First-principles data

Compound, System, Method, Remark, E_upright/heaped − E_flat [eV]
monolayer MoS2 with an adsorbed Re_5 cluster, unreacted with the surface, r2SCAN+rVV10, this method missed its lab check, -2.45